Q: What does LDA give for a (100)-oriented surface of monoclinic Ta5VC6 [C2/m, #12] (19.8 Å slab)?
A: The density of states within about 0.2 eV of the Fermi level is 0.314 states/eV per atom.

Q: What does rev-vdW-DF2 give for a (010)-oriented film of TaNb3Ru4 (≈12-Å-thick layer with the outermost Nb substituted by V, indices in the ordered crystal's lattice basis)?
A: The density of states within about 0.2 eV of the Fermi level is 0.924 states/eV per atom.

Task: estimate the r²SCAN+rVV10 result for tetragonal Zr2Au [I4/mmm, #139] (remark: doubtful).
Answer: density of states within about 0.2 eV of the Fermi level 0.440 states/eV per atom

Q: What does PBE give for a (0001)-oriented film of Ag (~14 Å thick)?
A: The density of states within about 0.2 eV of the Fermi level is 0.306 states/eV per atom.

Task: estimate the AM05 result for a (101)-oriented surface of C11b WSi2 (6.0 Å slab).
Answer: density of states within about 0.2 eV of the Fermi level 0.652 states/eV per atom

Task: estimate the PBE result for the (110) surface of TaVC2 [P4/mmm] (8.7 Å film).
Answer: density of states within about 0.2 eV of the Fermi level 0.540 states/eV per atom

Q: What does PBEsol give for the (11-20) surface of MoRu [P-6m2] (12.3 Å film)?
A: The density of states within about 0.2 eV of the Fermi level is 0.904 states/eV per atom.

Q: What does PBE give for the (100) surface of HfTiGe2Si2 [C2] (8.8 Å film)?
A: The density of states within about 0.2 eV of the Fermi level is 0.505 states/eV per atom.

Task: estimate the LDA result for a (110)-oriented surface of MoSi2-type Cr2Al (8.3 Å slab) (remark: doubtful).
Answer: density of states within about 0.2 eV of the Fermi level 0.747 states/eV per atom

Q: What does r²SCAN give for FeB-type MnB [Pnma, #62]?
A: The density of states within about 0.2 eV of the Fermi level is 0.211 states/eV per atom, the spin polarisation near the Fermi level is -11.01 % and the largest spin moment on one atom is 2.213 μB.

Task: estimate the r²SCAN result for a (110)-oriented surface of rock-salt TiN (8.9 Å slab).
Answer: density of states within about 0.2 eV of the Fermi level 0.378 states/eV per atom

Task: estimate the PBEsol result for a (10-10)-oriented surface of trigonal In3AsSb2 [P-3m1, #164] (10.6 Å slab) (remark: doubtful).
Answer: density of states within about 0.2 eV of the Fermi level 0.416 states/eV per atom

Task: estimate the PBEsol result for the (110) surface of HfZrN2 [P4/mmm] (9.0 Å film).
Answer: density of states within about 0.2 eV of the Fermi level 0.396 states/eV per atom

Task: estimate the LDA (VWN) result for a (110)-oriented surface of L10 PdPt [P4/mmm, #123] (17.5 Å slab).
Answer: density of states within about 0.2 eV of the Fermi level 1.897 states/eV per atom

Task: estimate the PBEsol result for a (001)-oriented surface of orthorhombic Ba2CuO3 [Immm, #71] (13.0 Å slab) (remark: doubtful).
Answer: density of states within about 0.2 eV of the Fermi level 0.112 states/eV per atom

Q: What does revPBE give for a (001)-oriented film of AuGa (thickness ≈ 13 Å, Sn substituted for the outermost Ga)?
A: The density of states within about 0.2 eV of the Fermi level is 0.431 states/eV per atom.

Task: estimate the PBE+rVV10L result for a (010)-oriented surface of orthorhombic WMoGe2Si2 [Amm2, #38] (9.3 Å slab).
Answer: density of states within about 0.2 eV of the Fermi level 0.506 states/eV per atom

Task: estimate the PBEsol result for rhombohedral RuIrSi4 [R-3m, #166].
Answer: density of states within about 0.2 eV of the Fermi level 0.402 states/eV per atom

Task: estimate the r²SCAN result for monoclinic HfTi3N4 [C2/m, #12].
Answer: density of states within about 0.2 eV of the Fermi level 0.405 states/eV per atom

Task: estimate the PBE result for a (110)-oriented surface of tetragonal Fe2CoPd [P4/mmm, #123] (5.7 Å slab).
Answer: density of states within about 0.2 eV of the Fermi level 0.641 states/eV per atom and largest spin moment on one atom 3.086 μB

Task: estimate the optB86b-vdW result for RuZnB4 [Pmm2].
Answer: density of states within about 0.2 eV of the Fermi level 0.385 states/eV per atom

Q: What does PBE give for a (100)-oriented surface of tetragonal CoPdNi [I4mm, #107] (5.3 Å slab)?
A: The density of states within about 0.2 eV of the Fermi level is 1.311 states/eV per atom, the spin polarisation near the Fermi level is -76.98 % and the largest spin moment on one atom is 1.995 μB.

Q: What does r²SCAN give for trigonal RhCo2 [P-3m1, #164]?
A: The density of states within about 0.2 eV of the Fermi level is 0.968 states/eV per atom, the spin polarisation near the Fermi level is -22.29 % and the largest spin moment on one atom is 2.013 μB.

Q: What does LDA give for a two-dimensional crystal of 1T-TiSe2 (2 layers thick)?
A: The density of states within about 0.2 eV of the Fermi level is 0.288 states/eV per atom.